Calculated properties

AgNbO3 [No. 12] by r2SCAN → formation energy -2.1 eV/atom
BaIn2Sn2As2 [R-3m], start: HSE06 by G0W0 from HSE06 with spin-orbit coupling → margin of the class by G0W0 0.00 eV, inversion energy by G0W0 (negative if inverted) -0.35 eV, lasting inversion energy by G0W0 0.00 eV
CaY2O4 [No. 227] by r2SCANh → formation energy -3.6 eV/atom
Sr3CaH6F2 [No. 6] by r2SCAN → density 3.35 g/cm³, energy above competing phases 22 meV/atom, cohesive energy 3.47 eV/atom
CrRuO4 [No. 109] by r2SCANh → formation energy -1.7 eV/atom
Zr2PON [No. 51] by r2SCAN+rVV10 → volume 14 Å³/atom
Mg5TiO6 [No. 164] by r2SCAN → formation energy -2.9 eV/atom
La2FeS4 [No. 55] by r2SCAN+rVV10 → magnetic moment 0.0 μB/atom
Be4Ni3Al5O16 [No. 1] by HSE06 (remark: the magnetic order is undecided) → magnetic moment 0.1 μB/atom
Co2HfSnO6 [No. 146] by r2SCAN+U+rVV10 → volume 11 Å³/atom
S(10-11) surface [No. 148] by r2SCAN+rVV10 → surface energy 0.1 J/m2
ThHf2Fe9 [No. 160] by r2SCAN → magnetisation μ0M in r2SCAN 1.29 T, self-consistent anisotropy field in r2SCAN 15.4 T, self-consistent bound on the energy product in r2SCAN 329 kJ/m³, self-consistent magnetic hardness κ in r2SCAN 2.45
CsK4GeO3(NH)(NH2) [P1], gap: HSE06, wavelength: 589, thickness: 500 by r2SCAN with independent particles and HSE06's gap, where absorption reaches 1 per μm (remark: by direct transitions alone, 0.52 eV above the indirect gap) → photon energy at which absorption reaches 1 per μm 4.39 eV
CdZn2Te3 [No. 36], light: lamp, lifetime: 1, gap: HSE06, bands: semilocal by HSE06, with r2SCAN's spin-orbit correction → calculated band gap in the cell 1.67 eV
SrTiIrO6 [P312] by r2SCAN → gain of the lowest order found, collinear or not, over the try's own 3.2 meV per magnetic atom, gain of a non-collinear order with the crystal held 3.6 meV per magnetic atom, angle between the nearest spins that lie on no one line 120 °, gain of a non-collinear order over the lowest collinear one 3.2 meV per magnetic atom, gain of a non-coplanar order over the lowest flat or collinear one 0.0 meV per magnetic atom, magnetisation with spins free to turn 0.00 T
BiScS2 [No. 15] by r2SCAN+rVV10 → volume 24 Å³/atom
HgGeSb2 [No. 122], type: NaFeO2 by the RPA on a second structure type (on r2SCAN's orbitals) → relative energy of the α-NaFeO2-type form by the RPA 65 meV per atom, absolute RPA energy difference from the α-NaFeO2-type form 65 meV per atom
NaFeCr4S8 [F-43m], transition: Curie by HSE06 fit to orders → mean-field Curie temperature by the fit to orders in HSE06 405 K, Curie-Weiss temperature by the fit to orders in HSE06 -178 K, magnon bandwidth by the fit to orders in HSE06 92 meV, spin-wave stiffness by the fit to orders in HSE06 191 meV Å²
MgNi2Bi [No. 225] by r2SCAN+rVV10 → magnetic moment 0.0 μB/atom
KSiNH4F14 [No. 1] by GW (G0W0 from r2SCAN) → calculated band gap 10.8 eV
Ti2CrGa5(100) surface [No. 123] by r2SCAN → surface energy 1.3 J/m2
TiTaCr [P3m1] by r2SCAN → formation energy 0.1 eV/atom
Y2ZrGeTe6 [C2/m] by r2SCAN+rVV10 → volume 33 Å³/atom
BiMo2O7 [No. 4] by r2SCAN+rVV10 → density 6.43 g/cm³, energy above competing phases 46 meV/atom, cohesive energy 5.38 eV/atom, states at Fermi level 0.12 per eV per atom